| crystal | space group | case | method | remark | result |
|---|---|---|---|---|---|
| RbCs2NbO4 | I-42m | - | DFT-PBEsol | - | lowest zone-center optical phonon frequency (negative if imaginary) 39.24 1/cm; one-third of the trace of the high-frequency dielectric tensor 2.853; polarization-averaged long-wavelength refractive index 1.689; extraordinary minus ordinary refractive index 0.043 |
| gamma-InSe | - | [1-100]–[0001] shear strain: +1.5% | r2SCAN+D3(BJ) | - | lowest zone-center optical phonon frequency (negative if imaginary) 40.04 1/cm |
| ordered BeZn0.5Hg0.5S2 | P-42m | (001)-plane biaxial strain: +1%, cell clamped out of plane | PET-OMAD-S (machine-learned potential) | - | lowest zone-center optical phonon frequency (negative if imaginary) 68.85 1/cm |
| W2TiCuAl8 | P312 | - | DFT-PBEsol | - | lowest zone-center optical phonon frequency (negative if imaginary) 78.68 1/cm; phonon-limited basal-plane resistivity at 300 K 129.5 μΩ·cm; c-axis ρe-ph at 300 K 119.1 μΩ·cm; dimensionless electron–phonon coupling λel-ph 0.594; electron mean free path (EMFP) at 300 K 2.548 nm |
| ordered GaSe0.75S0.25 | Cm | - | rVV10 | - | lowest zone-center optical phonon frequency (negative if imaginary) 57.47 1/cm |
| Sr2AuAs | Fm-3m | in the Ba2AuAs lattice | PET-OMat-S (machine-learned potential) | - | lowest zone-center optical phonon frequency (negative if imaginary) 40.18 1/cm |
| ordered Ga0.5Al0.5Sb | P21/m | - | DFT-r2SCAN | - | lowest zone-center optical phonon frequency (negative if imaginary) 38.34 1/cm; average κL at 300 K 21.32 W/(m K); mean phonon thermal conductivity κph at 300 K, excluding phonon-isotope scattering 21.80 W/(m K) |
| CaRh2TlPb | I4mm | under 5 GPa | SevenNet-0 (machine-learned potential) | doubtful: it relaxed to a cell whose proportions differ from the given one's by over 8% | lowest zone-center optical phonon frequency (negative if imaginary) 57.62 1/cm |
| Mg2Au3Zn3 | Amm2 | - | PET-MAD-S 1.6 (machine-learned potential) | - | lowest zone-center optical phonon frequency (negative if imaginary) 49.50 1/cm |
| InAl4P4As | R3m | -1% uniaxial strain along [1-100] | DFT-PBEsol | - | lowest zone-center optical phonon frequency (negative if imaginary) 47.39 1/cm; one-third of the trace of the high-frequency dielectric tensor 8.969; polarization-averaged long-wavelength refractive index 2.995 |
| wurtzite BP | - | under uniaxial strain of -1.6% in the [11-20] direction | PET-OMat-S (machine-learned potential) | - | lowest zone-center optical phonon frequency (negative if imaginary) 210.8 1/cm |
| Na2MnSnCl6 | R3 | - | DFT-r2SCAN | - | lowest zone-center optical phonon frequency (negative if imaginary) 72.79 1/cm |
| β-MoGe2 | I4/mmm | [001]–[100] shear strain: +1.5% | DFT-HSE06 | - | lowest zone-center optical phonon frequency (negative if imaginary) 187.9 1/cm |
| YCoAl5 | P4/mmm | - | DFT-HSE06 | - | lowest zone-center optical phonon frequency (negative if imaginary) 162.7 1/cm |
| 3C-BaOsO3 | - | - | DFT-r2SCAN | - | lowest zone-center optical phonon frequency (negative if imaginary) 128.5 1/cm |
| Ga2AlSb3 | P63mc | - | DFT-r2SCAN | - | lowest zone-center optical phonon frequency (negative if imaginary) 29.72 1/cm; average κL at 300 K 33.84 W/(m K); in-plane (⊥ c) lattice thermal conductivity at 300 K 37.33 W/(m K); c-axis component of the lattice thermal conductivity tensor at 300 K 26.86 W/(m K); mean phonon thermal conductivity κph at 300 K, excluding phonon-isotope scattering 34.51 W/(m K) |
| AlTaO4 | F-43m | - | PBEsol+U | - | lowest zone-center optical phonon frequency (negative if imaginary) 54.40 1/cm |
| YScAl2N4 | C2/m | - | MACE-MPA-0 (machine-learned potential) | - | lowest zone-center optical phonon frequency (negative if imaginary) 167.5 1/cm |
| GaBP2 | P-4m2 | - | optPBE-vdW | - | lowest zone-center optical phonon frequency (negative if imaginary) 168.5 1/cm |
| ordered Cd0.5Zn0.5SnO3 | R3 | in the CoZnSn2O6 lattice | DFT-r2SCAN | - | lowest zone-center optical phonon frequency (negative if imaginary) 126.5 1/cm |
| La3NOS2 | C2/m | - | DFT-PBEsol | - | lowest zone-center optical phonon frequency (negative if imaginary) 62.68 1/cm; one-third of the trace of the high-frequency dielectric tensor 6.358; polarization-averaged long-wavelength refractive index 2.522 |
| KInSe2 | P-3m1 | on the lattice of KScSe2 | DFT-PBEsol | - | lowest zone-center optical phonon frequency (negative if imaginary) 93.91 1/cm; one-third of the trace of the high-frequency dielectric tensor 6.865; polarization-averaged long-wavelength refractive index 2.620 |
| YPt4CuGa2 | P4/mmm | - | PET-OMAD-S (machine-learned potential) | - | lowest zone-center optical phonon frequency (negative if imaginary) 47.16 1/cm |
| AuAlSe2 | P42/m | - | PET-MAD-S 1.6 (machine-learned potential) | - | lowest zone-center optical phonon frequency (negative if imaginary) 43.98 1/cm; average κL at 300 K 1.779 W/(m K); in-plane (⊥ c) lattice thermal conductivity at 300 K 0.842 W/(m K); c-axis component of the lattice thermal conductivity tensor at 300 K 3.653 W/(m K); mean phonon thermal conductivity κph at 300 K, excluding phonon-isotope scattering 1.794 W/(m K) |
| LuHfN | P-6m2 | - | DFT-HSE06 | - | lowest zone-center optical phonon frequency (negative if imaginary) 56.62 1/cm |
| LiMoOsAl | F-43m | (001) biaxial strain, ε = -2.4% | DFT-PBEsol | - | lowest zone-center optical phonon frequency (negative if imaginary) 192.2 1/cm |
| BaSn2S3 | I4/mmm | - | DFT (LDA) | - | lowest zone-center optical phonon frequency (negative if imaginary) -71.53 1/cm |
| ordered Sn1.5Ge1.5C | R3m | - | DFT-r2SCAN | - | lowest zone-center optical phonon frequency (negative if imaginary) -29.59 1/cm |
| Rb2KTlI4 | P2/m | +2.4% axial strain along [100] at fixed cross-section | DFT-r2SCAN | - | lowest zone-center optical phonon frequency (negative if imaginary) 24.46 1/cm; one-third of the trace of the high-frequency dielectric tensor 3.079; polarization-averaged long-wavelength refractive index 1.755 |
| MnGaGe | P4/nmm | -3.6% biaxial strain in the (100) plane | DFT-PBEsol | - | lowest zone-center optical phonon frequency (negative if imaginary) 89.73 1/cm |
| MnHfN2 | P3m1 | - | DFT-HSE06 | doubtful: a missing or small moment may come from starting with too little spin, or none | lowest zone-center optical phonon frequency (negative if imaginary) 187.7 1/cm |
| ordered AgInSe1.5S0.5 | Pm | under uniaxial strain of +2% in the [010] direction | DFT-PBEsol | - | lowest zone-center optical phonon frequency (negative if imaginary) 19.58 1/cm |